[HSE] B-Ta2O5, substitutional Ag on the Ta site (Ag_Ta) (remark: not converged with the cell's size; less sure for a partly filled d or f shell; the carriers may be the host's own; a charge may not be stable; the host's gap is unsure): transition level (4+/3+) above E_v = 0.71 eV, transition level (4+/3+) below E_c = 4.05 eV
[HSE] monoclinic HfO2, substitutional C on the O site (C_O), O site surrounded by 3 Hf atoms averaging 2.08 Å away, m_tot(q = +1) = 1 μB, m_tot(q = 0) = 0 μB, q = 0 not in its ground-state configuration (remark: it has rearranged away from the named sites; one charge is never the lowest (negative U)): donor level (+/0) above E_v = 3.41 eV, donor level (+/0) below E_c = 2.31 eV